Calculated properties

We ran r2SCAN on NiNbLa6 (Imma) and found that its largest atomic magnetic moment is 0.12 Bohr magnetons, its saturation magnetisation μ_0M_s is 0.01 T, its magnitude of the spin polarisation P at the Fermi energy is 3 % and its FM stabilisation energy against the most favourable competing order is 41 meV per magnetic atom.
When MnGeBO5 (Cmme) is calculated with r2SCAN+U, the largest atomic magnetic moment is 3.42 Bohr magnetons, the saturation magnetisation μ_0M_s is 0.00 T and the FM stabilisation energy against the most favourable competing order is -33 meV per magnetic atom.